Calculated properties

compound  space group  method  result
Pu2O2S  P63/mmc  r²SCAN  saturation magnetization 0.65 T; spin polarization at EF 41 %
Cu3YPb2Sr2O8  Pmna  r²SCAN  splitting between the top valence band and the next same-spin band 0.00 eV